Calculated properties

unpassivated silicon (100) in the p(2×2) tilted-dimer structure, surface Si atom (bonded to 3 Si, and to Ga of the adsorbate; 0.2 Å below the adsorbate-free surface's top heavy atom) beside reacted GaEt3 (split into C4H10Ga (on Si) and C2H5 (on Si)), surface concentration Γ = 0.85 nm⁻² by r2SCAN ΔSCF on r2SCAN+rVV10 geometries (remark: its lab check passed, but had no case like this; other products may be lower) -> Si 2p3/2 core-electron binding energy (CEBE) from the adsorbate-free substrate's vacuum level on a scale anchored to one measured line 103.92 eV, silicon 2p3/2 core-electron binding energy shift (ΔCEBE) from the same level in the substrate -0.33 eV, initial-state Si 2p3/2 chemical shift referenced to the substrate signal -0.39 eV, final-state contribution to the Si 2p3/2 core-level shift relative to the substrate peak 0.06 eV
cubic Y2O3 in Ia-3, Hf on Y's site, in its lowest form at each charge by HSE06 hybrid DFT (remark: not checked against measurements) -> ΔV_rel (q = -1, E_F = E_V) -0.3 Å3, relaxation volume at charge -1, Fermi level at the bottom of the conduction band -4.9 Å3, biaxial strain coefficient of the defect formation energy ((001) plane, tensile positive), lowest value over all orientations, charge state -1, Fermi energy at the valence-band edge -7 meV/%, largest (most positive) strain derivative of the formation energy among defect orientations, (001) biaxial tension, charge state -1, Fermi level at the valence band maximum 8 meV/%, strain sensitivity of the defect formation energy under [110] uniaxial tensile stress, signed minimum over orientations (q = -1, Fermi level at VBM) -37 meV/%, upper limit over orientations of the formation energy vs. tensile strain slope, uniaxial stress along [110], charge -1, Fermi energy at the valence band edge 43 meV/%
silicon dangling bond backed by one atom each of germanium, oxygen and silicon with added fluorine close to where HfO2/SiO2 meets Si0.75Ge0.25(001) strained to silicon, Si0.75Ge0.25 side, 0.6 Å from interface 1, i.e. the upper (001) face of Si0.75Ge0.25 meeting SiO2 by r2SCAN meta-GGA (remark: one site in one model; shallow levels aren't counted; a lower structure may be missing) -> charge state stable throughout the band gap of Si0.75Ge0.25 0.00 e
a parallel bilayer of WS2 on MoS2 in AbA CaC stacking, sites lettered from the bottom, anions in capitals, strained to a common lattice by DFT-LDA (remark: not checked against measurements) -> energy measured from that of the AbA BcB registry -1.54 meV per unit cell, vertical distance between the nearest atomic planes of adjacent layers 2.908 angstrom, dipole potential step (upper vacuum relative to lower vacuum) 124.7 mV, frequency of the shearing vibration between rigid layers 23.1 cm-1, wavenumber of the rigid-layer breathing mode 34.0 cm-1
amorphous In-Ga-Zn oxide (In:Ga:Zn = 4:1:1), O atom (bonded to 4 In at 2.13 to 2.47 Å), defect-free, quenched sample 4 by r2SCAN meta-GGA (remark: such values missed their lab check; a learned potential made the glass) -> ¹⁷O NMR quadrupolar coupling parameter C_Q 1.78 MHz, asymmetry η_Q of the quadrupole coupling tensor 0.46
elementary step SiCl2N(C(CH3)(NCH3))(CH3)* → SiCl2* + Me-amd* on CoSi(100) with mixed Co/Si termination, Me-amd: N,N'-dimethylacetamidinate by rev-vdW-DF2 (remark: this method missed its lab check) -> intrinsic activation energy of the surface step, from the adsorbed reactant 0.54 eV
interstitial Cs in fluorinated silica glass (SiOF) containing 7% F, charge state +1, averaged over cells by r2SCAN meta-GGA (remark: not checked against measurements; the glass is a bond-switching model) -> ΔE‡ for 10 Å migration from the lowest-energy site 1.78 eV
a free-standing (001) film of 6 cation layers cut from polar orthorhombic (Pca21) Hf0.5Zr0.5O2, polar axis c, Hf and Zr in alternate planes, with 2 HCl taken up on each face per 26 Å² cell, faces named by its polarization as cut by r2SCAN on r2SCAN+rVV10 geometries (remark: not checked against measurements; the film left that phase as it relaxed, and what it became depends on the search; sensitive to the arrangement of H) -> vacuum level offset ΔE_vac (positive polar face minus negative polar face) 0.00 eV
the gas-phase dissociative electron attachment e⁻ + BH2 → BH + H⁻ by B2GP-PLYP-D3(BJ)//ωB97X-D3(BJ) (remark: not checked against measurements) -> thermodynamic threshold energy at 0 K 3.10 eV
amorphous InGaZnO4, Zn atom (bonded to 4 O; 2.64 Å from the defect) at interstitial H (charge -1; as a hydroxyl; nearest metals Ga at 2.5 Å, Ga at 2.5 Å, Zn at 2.6 Å, Zn at 3.0 Å and In at 3.3 Å) by r2SCAN meta-GGA (remark: such values missed their lab check; a learned potential made the glass; it may ionize in a larger cell; metals trap two of the electrons, and in HSE06 such forms are almost never as stable as charge +1; includes a lasting rearrangement of the glass) -> QCC C_Q for Zn-67 21.4 MHz, asymmetry η_Q of the quadrupole coupling tensor 0.84
GaN (gallium nitride), Ir in an interstitial position, spin-polarized, total moment 1 μB at charge state +2 and 0 μB at charge state +1 by HISS (remark: one charge is never the lowest (negative U); such values missed their lab check) -> emission FWHM at 0 K for electron capture in charge state +2 0.45 eV, FWHM at 0 K of the luminescence from hole capture by a centre of charge +1 0.42 eV
polycrystalline fcc Au interconnect line with no liner, trench aspect ratio (depth:width) of 2, 295 K, walls fully diffuse, grain size = linewidth by PBEsol + a Boltzmann-Landauer line model (remark: not checked against measurements; some of the line model's inputs missed their lab checks; the grain boundaries' resistance may not be converged; the grain boundaries' resistance may depend on the cell) -> per-length wire resistance in a 8 nm wide trench 1020 Ω/μm, per-length wire resistance in a 10 nm wide trench 549 Ω/μm, per-length wire resistance in a 15 nm wide trench 180 Ω/μm, per-length wire resistance in a 20 nm wide trench 83.0 Ω/μm, per-length wire resistance in a 50 nm wide trench 8.03 Ω/μm
cubic GaAs (gallium arsenide) in F-43m, (111) equi-biaxial tensile straining with free Poisson relaxation perpendicular to the plane by r2SCAN meta-GGA (remark: on a k-mesh that may miss the band edges) -> calculated bandgap under a biaxial strain of 10% 0.00 eV, calculated bandgap under a biaxial strain of 12% 0.00 eV, calculated bandgap under a biaxial strain of 14% 0.00 eV, calculated bandgap under a biaxial strain of 16% 0.00 eV, calculated bandgap under a biaxial strain of 18% 0.00 eV, calculated bandgap under a biaxial strain of 20% 0.00 eV
buckled-dimer p(2×2) phase of the pristine Ge(100) surface, etch step XeF2(g) → 2 F (each on 1 Ge) + Xe (near the surface, with no covalent bond to it) (XeF2 breaking its Xe-F bond), A_cell = 1.28 nm² by r2SCAN+rVV10 -> Δμ_⊥ per cell (initial surface → adsorbed products, outward positive) -0.29 e Å
a single Al adatom on Pt(111), unreacted with the surface by RPBE (remark: the same calculation in r2SCAN+rVV10 missed its lab check) -> binding energy relative to the free atom (positive = bound) 4.42 eV
substitutional Mn at a lattice site 0.7 Å below the stepped Ir(211) surface by RPBE on rescaled rev-vdW-DF2 geometries (remark: the same calculation in rev-vdW-DF2 missed its lab check on pure metals) -> formation energy of substitutional Mn with respect to an isolated Mn atom and elemental solid Ir -4.04 eV, E_segr from a like site at 4.6 Å depth to this site (negative if exothermic) -0.18 eV
Ni2Si in Pnma, antisite disorder, long-range order parameter 0.74, where 1 is ordered and 0 random by GGA-PBEsol (remark: a cell changed shape, which a film might not allow) -> RMS atomic displacement from lattice sites 0.32 angstrom, largest principal strain against the perfect crystal at equal volume (in any cell, uncertain by up to 2 points) 4.2 %
clean silicon (001) surface with a 2×1 reconstruction, reaction Pb (adatom) + Si (top layer) → Pb (top layer) + Si (adatom) (incorporation of an adatom), in-plane supercell area 2.36 nm² by r2SCAN+rVV10 (remark: not checked against measurements) -> ΔE_inc (negative if favourable) 0.30 eV
bcc tantalum, B in an interstitial position, at the lowest point of the migration energy curve by GGA-PBEsol (remark: this method missed its lab check) -> lowest principal elastic dipole moment (positive sign: defect expands the lattice) 9.5 eV, median of the three elastic dipole tensor eigenvalues (positive when the crystal tends to expand) 9.5 eV, largest eigenvalue of the defect force-dipole tensor (positive when the defect expands the lattice) 19.4 eV
one CO2 molecule on free-standing monolayer h-BN with a ten-atom hole (two fused rings) whose 8 rim atoms each carry one H, the relaxed defect's two sides differ, and one is called the upper by RPBE-D3(0) on r2SCAN+rVV10 geometries (remark: r2SCAN+rVV10 missed its lab check on the few such cases measured; partly strain, at r2SCAN+rVV10's lattice constant; only a gas that has settled in a well meets a barrier) -> energy of the penetration transition state with respect to the free gas -0.098 eV
gaseous N,N'-diisopropyl-N'',N''-dimethylguanidine (Hguan), C atom (bonded to 3 H and C; C-C 1.53 Å; one of 2 alike), one molecule in free space by r2SCAN+rVV10 -> C-H bond distance 1.09 angstrom
the reaction 3/2 MoSi2(s) + MoO2Cl2(g) → 1/2 Mo5Si3(s) + SiO2(s) + 1/2 SiCl4(g) by rev-vdW-DF2 (remark: this method missed its lab check, putting depositions too far uphill) -> ZPE-uncorrected reaction energy (electronic energies only) -4.23 eV, ΔG_rxn (200 °C, each gas at 1 bar) -3.56 eV, ΔG_rxn (300 °C, each gas at 1 bar) -3.43 eV, ΔG_rxn (400 °C, each gas at 1 bar) -3.30 eV
gas-phase dissociation nBuOH⁺ (rearranged) → CH2CH2OH + C2H5⁺, parent molecule: 1-butanol by ωB97M-V//ωB97X-D3(BJ) (remark: not checked against measurements) -> ΔE_diss(0 K) 2.32 eV
acid hydrolysis of the In–As bond in the InAs cluster model In(OH)2(H2O)-AsH2 by aqueous H3O⁺, 3 additional explicit water molecules, 1 M etchant, hydrolysis by ωB97M-V/C-PCM//B3LYP-D4 (remark: this method missed its lab check; includes the metal's uptake of water; the metal may hold too few waters) -> relative Gibbs energy of the pre-reactive complex (25 °C, separated reactants as zero) -52.4 kJ/mol, Gibbs energy of the first transition state relative to the separated reactants (3 H transfers, 25 °C) 72.0 kJ/mol, Gibbs free energy of the intermediate (bond intact, no new ligand other than water on the metal) relative to the separated reactants at 25 °C 21.9 kJ/mol, ΔG_TS2 relative to the free reactants (In-As breaking, T = 25 °C) 24.9 kJ/mol, product-complex free energy at 25 °C, referenced to the free reactants 24.2 kJ/mol